tetragonal Sr-Pd-Au-Bi compound Sr2Pd3AuBi4 [P-4m2] / r2SCAN / near-Fermi-level density of states (DOS, window half-width ≈ 0.2 eV): 0.423 states/eV per atom
cubic Mg-Mn-Co-Pt compound MgMnCoPt [P-43m] / r2SCAN / near-Fermi-level density of states (DOS, window half-width ≈ 0.4 eV): 0.729 states/eV per atom / spin polarisation of the electronic states near the Fermi level: -36.47 % / highest Gamma-point phonon wavenumber of the calculated cell: 328.4 1/cm / maximum spin magnetic moment on a single atom: 3.613 Bohr magnetons / total energy with respect to the F-43m-ordered phase: 26.75 meV atom⁻¹
tetragonal Os-In compound OsIn3 [P42/mnm] / BEEF-vdW / lowest Γ-point phonon frequency excluding acoustic modes (imaginary reported as negative): 44.92 1/cm
Zn5CdSnO8 [Immm] / HSE06 / a-axis lattice constant: 6.133 Å / cell length b: 6.304 Å / lattice parameter c: 8.773 Å / density: 6.717 g/cc / mean distance to the closest neighbouring atom: 2.118 Å